Computed values

FeNi₂Pd in Pmm2 by PBEsol => net magnetic moment μ 1.15 Bohr magnetons per atom
HfV2TiSi8 in Amm2 by PBE (remark: doubtful: it includes the strain energy of another functional's geometry) => enthalpy of formation -0.39 eV per atom
Mo2Ni2Cu2AlIr in Pmmm, 1 + 1 superlattice by PBEsol => D(E) averaged from about 0.4 eV below to about 0.4 eV above E_F 1.003 states/eV per atom
BiSbSeTe₂, nanosheet, two monolayers stacked with a 180° twist, tellurium above bismuth by LDA (remark: doubtful) => ionization potential 5.70 eV
BiGa₂Sb in R3m by PET-MAD-S 1.6 (machine-learned potential) => enthalpy of formation -0.13 eV per atom
S₂W, nanosheet, two monolayers stacked with a 180° twist, sulfur above tungsten by PBE+D3(BJ) => ionization potential 5.25 eV
Co₂Fe₂NiPd in P3m1, 1/1 SL by PBEsol => net magnetic moment μ 1.57 Bohr magnetons per atom
Te₂W, nanosheet, two monolayers stacked with a 180° twist, tellurium above tungsten by PBE => calculated E_g^dir 1.073 eV
Zr2TaNbC2N2 in Pm, 1 + 1 superlattice by PBE => D(E) averaged from about 0.4 eV below to about 0.4 eV above E_F 0.312 states/eV per atom
HfN₃NbTi in P3m1 by PET-OMAD-S (machine-learned potential) => average volume per atom 10.4 Å³ per atom
Cu₂PdSn in Pmn2₁ by PBEsol => enthalpy of formation -0.24 eV per atom
AlAs by PET-OMAD-S+D3(BJ) (machine-learned potential) => enthalpy of formation -0.36 eV per atom [expt.: formation enthalpy = -116.3 kJ/mol (cubic, 298 K)]
CTaV in P3m1 by revPBE => enthalpy of formation -0.56 eV per atom
CuNi₂Pt in P3m1 by PBEsol => average volume per atom 12.1 Å³ per atom
Cs2CdPbBr3Cl3 in R-3m, 2 + 2 superlattice by PBEsol (remark: doubtful) => m_e* 0.30 mₑ
BaPBr in Cc by WC (remark: doubtful: the gap is so narrow that the bands may be inverted) => m_e* 0.26 mₑ
ZnHgS2 in P3m1 by PET-OMat-S (machine-learned potential) => average volume per atom 23.4 Å³ per atom
ordered In₀.₇₅Ga₀.₂₅Te₀.₅Se₀.₂₅S₀.₂₅ in P3m1, 3/3 SL by r2SCAN+D3(BJ) => average volume per atom 30.6 Å³ per atom
B₄CoFe₂Ni in Pm, 1/1 SL by r2SCAN (remark: doubtful) => calculated energy band gap 0.00 eV
AgC₂Mn₆Zn in P4/mmm by PET-OMat-S (machine-learned potential) => enthalpy of formation -0.01 eV per atom
CuAu-ordered GaP₀.₅As₀.₅ by PBE+D3 => m_e* 0.08 mₑ
L12-ordered Fe₃Pt by LDA => net magnetic moment μ 1.90 Bohr magnetons per atom [expt.: saturation moment per atom = 2.2 μB (Cu3Au (L1_2) type, ordered, extrapolated to 0 K, magnetization)]
InGaSb2 in P3m1, 4 + 4 superlattice by PBEsol => average volume per atom 31.6 Å³ per atom
AlTi in P4/mmm, 3/3 SL by PBEsol => ρλ along the c-axis 15.07 10⁻¹⁶ Ω m²
BrGeI, nanosheet, two monolayers stacked with a 180° twist, iodine above germanium by LDA => bilayer E_bind per unit area 0.148 J m⁻²
BaCaClN in R3m by PET-MAD-S 1.6+D3(BJ) (machine-learned potential) => B_0 52 GPa
Al₂As₂BInSb₂ in Pmm2 by MACE-MPA-0 (machine-learned potential) => Hill shear modulus 21.85 GPa, Hill-averaged Young's modulus 58.12 GPa, maximum phonon frequency at Γ (simulation cell) 465.3 cm^-1
AlN in F-43m by PBE => m_e* 0.37 mₑ
AgCuIn2S4 in I-4 by PBE => ρ 4.688 g cm⁻³, average distance from each atom to its closest neighbor 2.407 angstrom, cell length a 5.718 angstrom, c lattice constant 11.47 angstrom, average distance from S to its 4 nearest neighbors 2.481 angstrom
AsBa₂BiCd₂F₂ in P4mm, 1/1 SL by PBE => average volume per atom 25.8 Å³ per atom
Ge₂Ni₂PtRuSi₂ in Pm, 1/1 SL by r2SCAN (remark: doubtful: it includes the strain energy of another functional's geometry) => enthalpy of formation -0.42 eV per atom
HfZrSn2O8 in C222 by PBE (remark: doubtful: it includes the strain energy of another functional's geometry) => enthalpy of formation -2.50 eV per atom